| compound | space group | case | method | remark | result |
|---|---|---|---|---|---|
| (010) RuIrCo3 surface | Imm2 | 7.1 Å film | BEEF-vdW | - | mean density of states in a window of roughly ±0.2 eV centred on EF 1.596 states/eV per atom; electron spin polarization in an energy window around EF -19.24 %; maximum site-projected spin moment 1.514 Bohr magnetons |
| (010) VWAsP surface | Pmn2_1 | 17.1 Å film | PBEsol | - | mean density of states in a window of roughly ±0.2 eV centred on EF 0.588 states/eV per atom |
| ScPt2Zn | I-4m2 | (100) surface, 7.6 Å film | r2SCAN+rVV10 | - | mean density of states in a window of roughly ±0.2 eV centred on EF 0.516 states/eV per atom |
| La2AuCu | - | film, in (110) orientation,, about 8 Å thick (on the ordered crystal's own axes), with Pt for the outermost Au | PBEsol | - | mean density of states in a window of roughly ±0.2 eV centred on EF 0.865 states/eV per atom |
| (10-10) ScZr2Zn6 surface | P6/mmm | 12.8 Å film | r2SCAN | - | mean density of states in a window of roughly ±0.2 eV centred on EF 0.914 states/eV per atom |
| Ba3In2Ge2 | Immm | - | PBEsol | - | mean density of states in a window of roughly ±0.2 eV centred on EF 0.476 states/eV per atom; G_VRH 20.10 GPa; isotropic Young's modulus in the Voigt–Reuss–Hill (VRH) scheme 50.47 GPa; Poisson's ratio from the Hill-averaged bulk and shear moduli 0.255; polycrystalline P-wave velocity 3.298 km s⁻¹; isotropic aggregate VS 1.890 km s⁻¹ |
| SrAuCuGe2 | I-4m2 | (100) surface, 6.5 Å film | PBEsol | - | mean density of states in a window of roughly ±0.2 eV centred on EF 0.490 states/eV per atom |
| NbV2Ga2 | C2/m | (001) surface, 9.7 Å film | PBEsol | - | mean density of states in a window of roughly ±0.2 eV centred on EF 1.025 states/eV per atom; electron spin polarization in an energy window around EF -1.72 %; maximum site-projected spin moment 1.038 Bohr magnetons |
| Ta2W3 | P4/mmm | (001) surface, 8.0 Å film | r2SCAN | - | mean density of states in a window of roughly ±0.2 eV centred on EF 1.396 states/eV per atom |
| Y3ScIr4 | P4/mmm | - | PBEsol | doubtful | mean density of states in a window of roughly ±0.2 eV centred on EF 0.341 states/eV per atom |
| (001) PdIn surface | P2_13 | 10.4 Å film | TM | doubtful | mean density of states in a window of roughly ±0.2 eV centred on EF 0.352 states/eV per atom |
| (010) VHf2NbC4 surface | C2/m | 4.7 Å film | r2SCAN | - | mean density of states in a window of roughly ±0.2 eV centred on EF 0.467 states/eV per atom |
| ZrNi2Sn | Fm-3m | - | HSE06 | - | mean density of states in a window of roughly ±0.2 eV centred on EF 0.323 states/eV per atom; average Fermi velocity 5.623 10⁵ m/s |
| (100) Rh2Pd surface | I4/mmm | 5.4 Å film | SOGGA | - | mean density of states in a window of roughly ±0.2 eV centred on EF 2.152 states/eV per atom |
| Ti2Nb2CN3 | C2/m | - | HSE06 | - | mean density of states in a window of roughly ±0.2 eV centred on EF 0.250 states/eV per atom |
| PdNb2Te6 | C2/m | two-dimensional (2D) nanosheet, 1 layer | optB88-vdW | - | mean density of states in a window of roughly ±0.2 eV centred on EF 0.288 states/eV per atom |